DFT results

- WCu$_{3}$O$_{6}$ (Pa$\bar{3}$): r2SCAN+U largest atomic magnetic moment 0.68 Bohr magnetons, μ_0M_s 0.00 T, magnetic energy difference ΔE = E$_{other}$ − E$_{FM}$ (lowest-energy other order) -15 meV per magnetic atom